compound, case, method, remark, result
an O vacancy with added Cl near the interface of amorphous Al2O3 on amorphous InGaZnO4, 0.7 Å into the amorphous InGaZnO4 from interface 2, HSE06 hybrid DFT, one site in one model; not checked against measurements, energy gain on capture of a free Cl atom (positive if bound) without change of the charge state +1 4.81 eV
a Ga dangling bond (backed by three N) with added Cl near the interface of Al2SiO5 on GaN(0001), "0.8 Å into the GaN from interface 1, the Ga face, (0001), of GaN against Al2SiO5", r2SCAN meta-GGA, "one site in one model; the site was built around H, so may be tight; a lower structure may be missing; the passivant also bonds to other atoms; not checked against measurements", energy gain on capture of a free Cl atom (positive if bound) without change of the charge state 0 2.54 eV; binding energy relative to an isolated Cl atom (positive if bound) with the Fermi level at the valence band maximum of GaN 0.31 eV; energy cost of removing the bound Cl as a free atom with E_F at mid-gap of GaN 1.49 eV; Cl removal energy referenced to the free atom at E_F = E_v + E_g of GaN (positive if bound) 2.54 eV